Computed values

At the hybrid DFT (HSE06) level, As on the N site in TaMoN (No. 129) (25% As substitution) shows a DOS within ~0.4 eV of EF of 0.304 states/eV per atom.
According to PBEsol+SOC, F on the O site (site 3 of 3) in Ba2YFe3O8 (No. 123) (12.5% F substitution) (remark: not the ground state) has a DOS within ~0.4 eV of EF of 0.440 states/eV per atom, a total spin moment ms of the cell of 12.45 Bohr magnetons, a maximum site-projected spin moment of 3.649 Bohr magnetons and a magnitude of the largest atomic orbital magnetic moment of 0.083 Bohr magnetons.
According to r²SCAN+rVV10+SOC, a neutral Rh-on-Ge antisite in RhPtGe (No. 216) (24 atoms per supercell) has a DOS within ~0.4 eV of EF of 0.535 states/eV per atom.
According to AM05, Li on the Pd site in PdAl2 (No. 225) (substitution level 1/8) has a DOS within ~0.4 eV of EF of 0.390 states/eV per atom.
According to hybrid DFT (HSE06), Cu on the Pd site (site 4 of 4) in YTi2Pd9 (No. 123) (substitution level 1/18) has a DOS within ~0.4 eV of EF of 0.149 states/eV per atom.
According to DFT (PBEsol), Be on the Cu site in Pt2CuAl (No. 123) (substitution level 1/8) has a DOS within ~0.4 eV of EF of 0.212 states/eV per atom.
According to hybrid DFT (HSE06), a neutral B vacancy (site 1 of 3) in Ta2NbMoB4 (No. 38) (24 atoms per supercell) has a DOS within ~0.4 eV of EF of 0.211 states/eV per atom.
At the r²SCAN+D3(BJ) level, a neutral S vacancy (site 6 of 10) in TaMo4S10 (No. 8) (30 atoms per supercell) shows a DOS within ~0.4 eV of EF of 0.245 states/eV per atom.
According to DFT (PBEsol), Ta on the Ti site (14-fold site) in Ti6Ga2C (No. 189) (substitution level 1/18) has a DOS within ~0.4 eV of EF of 0.866 states/eV per atom.
At the DFT (PBEsol) level, a neutral N vacancy (next to 6 Sc) in YSc2N3 (No. 164) (24 atoms per supercell) shows a DOS within ~0.4 eV of EF of 0.180 states/eV per atom.
According to r²SCAN-L, Cd substituting for Pu in PuBr3 (Cmcm) (1 in 6) (remark: doubtful) has a DOS within ~0.4 eV of EF of 0.707 states/eV per atom and a spin polarization near the Fermi level of 99.97 %.
According to DFT (r2SCAN), a neutral Ba vacancy (site 2 of 2) in Ba3Hf2MoO9 (No. 164) (30 atoms per supercell) has a DOS within ~0.4 eV of EF of 0.215 states/eV per atom, a spin polarization near the Fermi level of 78.52 %, a total spin moment ms of the cell of 2 Bohr magnetons and a maximum site-projected spin moment of 0.940 Bohr magnetons.
At the DFT (PBEsol) level, Li substituting for Au (12-fold site) in Au7Cu2 (P-62m) (1 in 21) (remark: doubtful) shows a DOS within ~0.4 eV of EF of 0.307 states/eV per atom.
According to hybrid DFT (HSE06), Ta on the Nb site in NbCoAl (No. 107) (substitution level 1/9) has a DOS within ~0.4 eV of EF of 0.338 states/eV per atom, a spin polarization near the Fermi level of -5.59 %, a total spin moment ms of the cell of 15.2 Bohr magnetons and a maximum site-projected spin moment of 1.783 Bohr magnetons.
According to HISS, Cu6ZnGa (P-6m2) has a DOS within ~0.4 eV of EF of 0.219 states/eV per atom.
According to r²SCAN+rVV10, a neutral Sc-on-Cu antisite in ScNi4Cu (F-43m) (24-atom cell) has a DOS within ~0.4 eV of EF of 0.798 states/eV per atom.